gas-phase reaction Zr(OMe)4(NH2Me) → Zr(OMe)4 + MeNH2 | r2SCAN-D4//PBE0-D3(BJ) (remark: not checked against measurements) | reaction enthalpy for bond cleavage at 298 K 63.9 kJ mol⁻¹
the gas-phase reaction GaF3 → GaF2 + F | ωB97M(2)//PBE0-D3(BJ) (remark: not checked against measurements) | reaction enthalpy for bond cleavage at 298 K 497.8 kJ mol⁻¹
gas-phase reaction TiCp(NH2)3 → TiCp(NH2)2 + NH2 | r2SCAN-D4//PBE0-D3(BJ) (remark: not checked against measurements) | reaction enthalpy for bond cleavage at 298 K 319.3 kJ mol⁻¹
gas-phase reaction PtMe2(tmeda) → PtMe(tmeda) + Me, tmeda: tetramethylethylenediamine | CCSD(T)//PBE0-D3(BJ) (remark: not checked against measurements) | reaction enthalpy for bond cleavage at 298 K 317.2 kJ mol⁻¹
gas-phase reaction Nb(NH2)5 → Nb(NH2)4 + NH2 | ωB97M-V//PBE0-D3(BJ) (remark: not checked against measurements) | reaction enthalpy for bond cleavage at 298 K 265.7 kJ mol⁻¹ | Gibbs free energy change of the reaction at 298 K and 1 bar 217 kJ mol⁻¹ | Gibbs free energy change of the reaction at 500 K and 1 bar 184 kJ mol⁻¹ | Gibbs free energy change of the reaction at 700 K and 1 bar 152 kJ mol⁻¹
gas-phase reaction Si(NHMe)(NMe2)3 → Si(NMe2)3 + NHMe | r2SCAN-D4//PBE0-D3(BJ) (remark: not checked against measurements) | reaction enthalpy for bond cleavage at 298 K 399.0 kJ mol⁻¹
the gas-phase reaction InMe2(OPh) → InMe2 + OPh | PBE0-D3(BJ) (remark: not checked against measurements) | reaction enthalpy for bond cleavage at 298 K 270.9 kJ mol⁻¹ | reaction entropy at a temperature of 298 K and a pressure of 1 bar 175 J/(mol K)
gas-phase reaction SiMe2(OMe)2 → SiMe2(OMe) + OMe | PBE0-D3(BJ) (remark: not checked against measurements) | reaction enthalpy for bond cleavage at 298 K 472.9 kJ mol⁻¹ | reaction entropy at a temperature of 298 K and a pressure of 1 bar 182 J/(mol K)